First-principles data

KHf3TaSb2S12 (P2, no. 3) by DFT-r2SCAN -> share of the equilibrium shape on its main form of face 65 %
Ti4WC4N (P63/mmc, no. 194) by DFT-r2SCAN -> formation energy -1.0 eV/atom
chalcopyrite BeSiN2 (I-42d, no. 122), H interstitial (H_i) by the study of a defect (r²SCAN, against HSE06's band edges) -> defect's formation energy in mid-gap, under the growth that favours it 1.98 eV
LiNbIrAl (F-43m, no. 216) by r²SCAN+rVV10 -> magnetic moment 0.0 μB/atom
KZr3O2N2 (R-3m) by DFT-r2SCAN -> magnetic moment 0.0 μB/atom
L10 PdHg(101) surface, slab: large by RPBE -> adsorption energy of OH by RPBE 0.92 eV
Rh2TlAs2 (I4/mmm, no. 139), face: (0 0 1) by DFT-r2SCAN -> share of the equilibrium shape on {001} 68 %
CaCu5-type ThFe5 by DFT-r2SCAN -> formation energy 0.0 eV/atom
InGaO3 (R3c, no. 161) by DFT-r2SCAN -> density 7.03 g/cm³, energy above competing phases 45 meV/atom, cohesive energy 4.68 eV/atom
TiO2 (Pbca) by DFT-r2SCAN -> formation energy -3.3 eV/atom [measured: TiO2 (phase not stated): formation enthalpy -944.7 kJ/mol, or -3.264 eV/atom (298 K)]
Hf6Ge5 (Ibam), (100) surface by the study of adsorption in HSE06 (starting from r²SCAN's structures) -> adsorption energy of H by HSE06 -1.01 eV
ZnGa2GeN4 (P-42m, no. 111) by DFT-r2SCAN -> formation energy -0.5 eV/atom
BaNi5Ge3 (Cmcm, no. 63) by DFT-r2SCAN -> magnetic moment 0.0 μB/atom
Sr2NiPdB2N2 (Pccm) by DFT-r2SCAN -> formation energy -0.9 eV/atom
Ba3CuScZrO7 (P4/nmm) by DFT-r2SCAN -> bulk modulus 114 GPa
Co8NiCu6 (P-3m1, no. 164) by DFT-r2SCAN -> volume 11 Å³/atom
La2SiC(101) surface (I-42d, no. 122) by DFT-r2SCAN -> surface energy 0.9 J/m2
KBa6CaBi3Te3 (R3) by r²SCAN+rVV10 -> bulk modulus 21 GPa
BaTiNb2Ge2Sb2 (Fmmm, no. 69) by r²SCAN+rVV10 -> density 6.77 g/cm³, energy above competing phases 208 meV/atom, cohesive energy 4.84 eV/atom, states at Fermi level 0.36 per eV per atom
Ca2CuAl2Si3 (P3m1, no. 156) by DFT-PBEsol -> density 2.89 g/cm³, energy above competing phases 84 meV/atom, states at Fermi level 0.35 per eV per atom
MnCo5GeSi (Pmmn, no. 59) by DFT-r2SCAN -> density 8.37 g/cm³, energy above competing phases 10 meV/atom, cohesive energy 4.69 eV/atom, states at Fermi level 0.28 per eV per atom
Mn3N (P6322), (11-21) surface by DFT-r2SCAN -> adsorption energy of H by r2SCAN -0.74 eV, adsorption energy of S by r2SCAN -2.62 eV, adsorption energy of H less that of S by r2SCAN 1.88 eV
Li2CrO4 (R-3) by DFT-r2SCAN -> magnetic moment 0.0 μB/atom
LiRuAl2(111) surface (Fm-3m, no. 225) by DFT-PBEsol -> surface energy 1.4 J/m2